Calculated properties

chemisorbed O on 1 ML Mo/W(110) after dosing 30 L of O₂ at 400 K by the mean of r2SCAN and BEEF-vdW => adsorption energy of the last O atoms -3.26 eV, mean O adsorption energy -3.93 eV
O/Nb(110) after exposure to 3 L of O₂ at 700 K by PET-MAD (a learned potential) => adsorption energy of the last O atoms -5.87 eV, mean O adsorption energy -5.75 eV
chemisorbed O on 1 ML Pt/Ru(0001) after dosing 3 L of O₂ at 400 K by PET-MAD (a learned potential) => adsorption energy of the last O atoms -0.785 eV, mean O adsorption energy -1.26 eV
O/Pt(111) at +2% strain after exposure to 10 L of O₂ at 450 K by the mean of r2SCAN and BEEF-vdW => adsorption energy of the last O atoms -1.24 eV, mean O adsorption energy -1.24 eV